First-principles data

Q: What does DFT-r2SCAN give for trigonal RaIr₂P₂ (P3₂21)?
A: The modulus of rigidity is 53 GPa and the modulus of elasticity in tension is 139 GPa.

Q: What does r2SCAN, against HSE06's band edges give for interstitial Na in calcium ferrite-type CaAl2O4 (Pnma)?
A: The depth of the donor charge transition level from the CBM is 0.89 eV and the distance of the deepest charge transition level from the closer band edge is 0.89 eV.

Q: What does DFT-r2SCAN give for triclinic Ni₃Pt₂ (P1̄)?
A: The incompressibility is 220 GPa.

Q: What does DFT-r2SCAN give for tetragonal CuAgAu₂ (P4/mmm)?
A: The modulus of rigidity is 28 GPa and the modulus of elasticity in tension is 79 GPa.